{"formula": "Cs3Na2CuF9", "sg": "P-3m1", "xc": "r²SCAN", "nearest neighbours (Cu–F) [Å]": 1.89, "nearest neighbours (Na–F) [Å]": 2.28, "nearest neighbours (Cs–F) [Å]": 3.06}